Calculated properties

SCAN+rVV10 predicts that BCo2Fe (space group Pna21) (remark: doubtful: it includes the strain energy of another functional's geometry) has an energy of mixing from Fe3B and Co3B in the Pnma structure of -4.539 meV/atom.